TiNbCAs (space group P-3m1)
functional: optB88-vdW
average DOS within approximately ±0.4 eV of the Fermi level: 0.302 states/eV per atom

Fe₃IrRu₅ (space group No. 44)
functional: DFT-HSE06
average DOS within approximately ±0.4 eV of the Fermi level: 0.727 states/eV per atom
electron spin polarization in an energy window around EF: -19.05 %
highest spin moment of any atom: 3.237 Bohr magnetons

half-Heusler NiSbTi, point defect Sn_Sb, substituted fraction x = 1/8
functional: vdW-DF2
average DOS within approximately ±0.4 eV of the Fermi level: 1.463 states/eV per atom

Ge₃Mo₁₂Pt (space group No. 47), point defect As_Ge (site 2 of 2), substituted fraction x = 1/6
functional: DFT-HSE06
remark: doubtful: the cell isn't fully relaxed
average DOS within approximately ±0.4 eV of the Fermi level: 0.409 states/eV per atom

AuBiCa (space group No. 36), point defect V_Au (q = 0), cell size N_atoms = 24
functional: DFT-r2SCAN
remark: doubtful: the average over energy may be far from the value at the Fermi level itself, and can even change the other way
average DOS within approximately ±0.4 eV of the Fermi level: 0.154 states/eV per atom

Al₄CoNi₂Pt (space group No. 139)
functional: vdW-DF-C09
average DOS within approximately ±0.4 eV of the Fermi level: 0.533 states/eV per atom
electron spin polarization in an energy window around EF: -6.33 %
highest spin moment of any atom: 0.381 Bohr magnetons

S₃Ti₂ (space group No. 163), point defect Tiᵢ (q = 0), cell size N_atoms = 40
functional: DFT-HSE06
average DOS within approximately ±0.4 eV of the Fermi level: 0.481 states/eV per atom

ScTi3 (space group Pmmn), neutral Sc-on-Ti antisite (site 1 of 2), 32-atom cell
functional: DFT-r2SCAN
average DOS within approximately ±0.4 eV of the Fermi level: 1.145 states/eV per atom

Au₇Pt (space group No. 225)
functional: DFT-r2SCAN
average DOS within approximately ±0.4 eV of the Fermi level: 0.262 states/eV per atom

Al₃CoRu₂ (space group No. 69), point defect Ga_Al (next to 2 Co and 6 Ru), substituted fraction x = 1/12
functional: DFT-HSE06
average DOS within approximately ±0.4 eV of the Fermi level: 0.311 states/eV per atom

In₅PdSc (space group No. 123), point defect Oᵢ (q = 0), cell size N_atoms = 28
functional: DFT-PBEsol
average DOS within approximately ±0.4 eV of the Fermi level: 0.384 states/eV per atom

PtRhSi (space group No. 216), point defect Au_Pt, substituted fraction x = 1/8
functional: DFT (LDA)
average DOS within approximately ±0.4 eV of the Fermi level: 0.296 states/eV per atom